According to rVV10, Fe6GaAl [P4/mmm] has a near-Fermi-level density of states (DOS, window half-width ≈ 0.4 eV) of 0.727 states/eV per atom, a near-E_F spin polarization of -17.45 % and a maximum local spin moment of 2.328 μ_B.